Computed values

Calculations on Cs$_3$Mn$_2$Br$_7$ in I4/mmm, tetragonal with hybrid DFT (HSE06) yield a computed E$_g$^dir of 4.66 eV.